Computed values

Crystal & Space group & Case & Functional & Electronic density of states near the Fermi level (within about 0.4 eV) [states/eV per atom] \\
\hline
Ti-Ta-W-Co compound TiTaW$_{2}$Co$_{12}$ & Amm2 & Zr$_\text{W}$ center (site 1 of 2), 1 out of 4 & PBEsol & 1.072 \\
silver(I) arsenate & P$\bar{4}$3n & Al$_\text{As}$ center, 1 out of 4 & r2SCAN+rVV10 & 0.385 \\